Simulation summary

| Crystal | Space group | Case | Theory | Remark | Work function [eV] |
|---|---|---|---|---|---|
| P2YZr | R-3m | (11-20) slab, 13.3 Å slab | r2SCAN | - | 3.54 |
| D022 TaNi3 | I4/mmm | (100) surface, 7.2 Å film | LDA | - | 4.92 |
| MoCoNi | P3m1 | (11-20) surface, 5.2 Å film | PBEsol | - | 4.39 |
| Al3Cu | R-3m | (11-20) slab, 7.0 Å slab | optB86b-vdW | - | 4.32 |
| Al7Ca3Mg2 | - | (100) thin film, thickness ≈ 14 Å, indices referred to the ordered cell | LDA | doubtful: a label or description may not fit the structure that was computed | 3.49 |
| AlIn2Sr2 | C2/m | (100) slab, 10.4 Å slab | HSE06 | - | 3.06 |
| IrV8 | I4/mmm | (100) slab, 4.4 Å slab | PBEsol | - | 3.86 |
| InSn5 | Cmmm | (010) slab, 14.4 Å slab | HSE06 | - | 4.20 |